First-principles data

compound, symmetry, case, theory, remark, work function [eV]
monoclinic chromium diphosphide (CrP2), C2/m, "(100) surface plane, 7.1-Å-thick slab", r²SCAN, -, 4.71
Mn2FeCo, R3m, "(11-20) surface, 3.6 Å film", GGA-PBEsol, doubtful, 4.12
Co8N, Fm-3m, "(111) surface, 12.3 Å film", GGA-PBEsol, -, 5.35
monoclinic intermetallic AuAg4In(100) slab, C2/m, 17.3-Å-thick slab, r2SCAN+SOC, "doubtful: the k-mesh, or the interpolation on it, may be too coarse", 4.12
tetragonal intermetallic Ta4W5(101) slab, I4/mmm, 12.1-Å-thick slab, GGA-PBEsol, -, 4.04
tetragonal intermetallic PtIn4(101) slab, P4/nbm, 6.4-Å-thick slab, WC, -, 4.16
Ta2Mn, I4/mmm, "(001) surface, 19.3 Å film", GGA-PBEsol, -, 4.43
tetragonal gold gallium antimonide (Au2GaSb), I-42d, "(110) surface plane, 11.2-Å-thick slab", rMS-RPBEl, "doubtful: the cells may differ in a second way, such as a distortion that only some of them made, so their differences needn't come from the stated change", 4.47
hexagonal intermetallic GaAl5(11-20) slab, P-6m2, 8.5-Å-thick slab, HISS+SOC, -, 4.07
tetragonal gadolinium cobalt silicide (GdCoSi3), I4mm, "(100) surface plane, 4.0-Å-thick slab", r²SCAN, -, 4.20
TiW2NbO8, Imm2, "(010) surface, 6.9 Å film", GGA-PBEsol, -, 5.15
intermetallic YSc2Cu, -, "(110) film, thickness: approx. 8 Å, indexing: ordered cell", GGA-PBEsol, -, 3.33